formula & symmetry & system & method & remark & result & measured \\
\hline
Ra$_{2}$TlTaO$_{6}$(1 1 0) & Fm-3m & 12.0 Å slab & HSE12s & - & electron affinity 4.49 eV & - \\
Ti2FeIn & - & (110) film, about 8 Å thick (on the ordered crystal's own axes), with Ga for the outermost In & DFT-LDA & - & calculated electronic band gap 0.00 eV & - \\
TiCrN & P4/nmm & neutral Cr vacancy, 24-atom cell & HSEsol & doubtful & cell spin magnetic moment 3.519 μ_B; highest spin moment of any atom 2.960 μ_B & - \\
RuSn$_{2}$(1 0 0) & I4/mcm & 15.9 Å slab & DFT (r2SCAN) & - & avg. NN distance r$_{NN}$ 2.712 angstrom; z$_{max}$ − z$_{min}$ of the slab's atomic positions 14.95 angstrom; min. internuclear distance 2.620 angstrom & - \\
BaLaAu2Zn2 & P-3m1 & Ga substituting for Zn, 25% Ga & LAK & - & electronic DOS in a window of about ±0.4 eV centered on the Fermi energy 0.686 states/eV per atom & - \\
Ag$_{5}$Se$_{4}$ & I4/m & - & DFT (r2SCAN) & - & electronic DOS in a window of about ±0.2 eV centered on the Fermi energy 0.460 states/eV per atom & - \\
TlFeS$_{2}$ & C2/m & - & mBEEF & not the ground state; doubtful & electronic DOS in a window of about ±0.2 eV centered on the Fermi energy 0.756 states/eV per atom & - \\
Sr$_{5}$Au$_{2}$Ag & Fmmm & - & DFT (r2SCAN) & - & electronic DOS in a window of about ±0.4 eV centered on the Fermi energy 0.624 states/eV per atom & - \\
ZrAgZn$_{2}$ & P4/mmm & - & hybrid DFT (HSE06) & - & electronic DOS in a window of about ±0.4 eV centered on the Fermi energy 0.456 states/eV per atom & - \\
Sr$_{2}$ZrSnO$_{6}$(0 1 0) & P2$_{1}$/c & 8.7 Å slab & DFT (r2SCAN) & - & ionization potential (IP) 6.13 eV & - \\
CuRh$_{5}$Al$_{9}$ & R3 & - & PET-OMat-S (machine-learned potential) & - & VRH shear modulus G 55.28 GPa; isotropic Young's modulus in the Voigt–Reuss–Hill (VRH) scheme 145.6 GPa; Γ-point frequency of the computational cell's topmost phonon branch 373.5 cm-1; mixing energy relative to Cu$_{2}$Al$_{3}$ and Rh$_{2}$Al$_{3}$ in the P-3m1 structure -36.71 meV/atom; ν (Hill average) 0.317; aggregate compressional wave velocity V$_{P}$ 5.942 km s⁻¹ & - \\
Co$_{2}$ZrGe$_{2}$ & Fmmm & - & PET-OMat-S (machine-learned potential) & - & average volume per atom 14.7 A^3/atom & - \\
TaSn$_{2}$S$_{4}$Se$_{2}$ & P-3m1 & point defect Al$_{\mathrm{Sn}}$, 1-in-8 replacement & MS-B86bl & - & electronic DOS in a window of about ±0.4 eV centered on the Fermi energy 0.327 states/eV per atom & - \\
Sc$_{2}$BiSbTe$_{6}$ & Cm & neutral point defect v$_{\mathrm{Sc}}$ (site 1 of 2), 30 atoms/cell & r²SCAN+D3(BJ)-ATM & doubtful: the moment doesn't fit the electron count, so bands are partly filled on this k-mesh & cell spin magnetic moment 2.778 μ_B; highest spin moment of any atom 0.465 μ_B & - \\
SmNi4Sn2 & No. 140 & - & MACE-MPA-0 (machine-learned potential) & - & average volume per atom 16.7 A^3/atom & - \\
Ti2TaRh3 & P4/mmm & - & DFT (PBEsol) & - & electronic DOS in a window of about ±0.2 eV centered on the Fermi energy 0.987 states/eV per atom; VRH shear modulus G 69.73 GPa; isotropic Young's modulus in the Voigt–Reuss–Hill (VRH) scheme 189.9 GPa; elastic stiffness constant C$_{11}$ 350.1 GPa; elastic stiffness constant C$_{12}$ 135.1 GPa; elastic stiffness constant C$_{13}$ 198.3 GPa & - \\
BaMnF$_{4}$(0 1 0) & Cmc2$_{1}$ & 22.6 Å slab & HSEsol & not the ground state & ionization potential (IP) 5.65 eV & - \\
V$_{2}$MoSe$_{6}$ & P-1 & point defect Ta$_{\mathrm{Mo}}$, 1-in-4 replacement & rev-vdW-DF2 & - & electronic DOS in a window of about ±0.4 eV centered on the Fermi energy 0.496 states/eV per atom & - \\
MoWSi$_{3}$C$_{5}$ & Cm & - & MACE-MPA-0 (machine-learned potential) & - & polycrystalline transverse sound velocity 3.549 km s⁻¹; θ$_{D}$ from the mean sound velocity 522.9 K & - \\
LaIr2GeSi & I4mm & neutral Ir vacancy, 25-atom cell & DFT (r2SCAN) & - & mean outward displacement of first-shell atoms from the defect site -0.205 angstrom; maximum atomic displacement in the host lattice 0.260 angstrom & - \\
ordered AgIn$_{0.5}$Ga$_{0.5}$Te$_{2}$(1 0 0) & I-42m & 9.4 Å slab & DFT (PBEsol) & - & ionization potential (IP) 4.73 eV & - \\
K$_{4}$Ta$_{3}$BiO$_{12}$ & Im-3m & point defect Ti$_{\mathrm{Ta}}$, 1-in-6 replacement & r²SCAN+D3(BJ)-ATM & - & ΔE$_{sub}$ 2.56 eV & - \\
NiAs-type BaO & P63/mmc & - & DFT (PBEsol) & - & ΔH$_{f}$ -2.60 eV per atom & BaO (cubic, Fm-3m): formation enthalpy -558.1 kJ/mol, or -2.892 eV/atom (293 K) \\
Rb4Au2O & C2/m & (010) surface, 8.7 Å film & DFT (PBEsol) & - & electron affinity 1.66 eV & - \\